{"compound": "trigonal Ru₆Ir", "space_group": "P3̄m1", "system": "-0.8% equibiaxial strain in (101̄0)", "method": "DFT-PBEsol", "density of states within about 0.4 eV of the Fermi energy [states/eV per atom]": 0.809, "E_strained − E_unstrained [meV per atom]": 4.043, "mean in-plane stress (negative in compression) [GPa]": -6.028}
{"compound": "orthorhombic HfMoWTiO₈", "space_group": "Pmmm", "system": "+2% equibiaxial strain in (100)", "method": "revPBE", "remark": "doubtful: the average over energy may be far from the value at the Fermi level itself, and can even change the other way", "density of states within about 0.4 eV of the Fermi energy [states/eV per atom]": 0.468}
{"compound": "hexagonal TaNbN₂", "space_group": "P6̄", "system": "-2.4% equibiaxial strain in (0001)", "method": "DFT-PBEsol", "density of states within about 0.4 eV of the Fermi energy [states/eV per atom]": 0.126, "E_strained − E_unstrained [meV per atom]": 27.64, "mean in-plane stress (negative in compression) [GPa]": -16.64}
{"compound": "hexagonal TaC", "space_group": "P6₃mc", "method": "DFT-PBE", "density of states within about 0.4 eV of the Fermi energy [states/eV per atom]": 0.377}